Computed values

With rev-vdW-DF2, we obtain for the reaction H2O* + Cl* → HCl* + OH* on Mo(321) precovered with 7.2 Cl per nm² (slab cell with a surface area of 1.11 nm²) an O–H distance in the transition state, breaking bond of 1.33 Å, a length of the forming H-Cl bond in the transition state of 1.45 Å, an abs(ν_imag) at the TS, rigid slab of 210 cm⁻¹, a q_ads(TS), net Bader charge of -0.59 e and a zero-point energy correction to the forward activation energy of -0.11 eV.
With rev-vdW-DF2, we obtain for the reaction COH* → CO* + H* on Si/Ti-terminated C54-TiSi2(131) (axes a < b < c) an O–H distance in the transition state, breaking bond of 1.26 Å, an abs(ν_imag) at the TS, rigid slab of 1385 cm⁻¹, a q_ads(TS), net Bader charge of -1.46 e and a zero-point energy correction to the forward activation energy of -0.17 eV.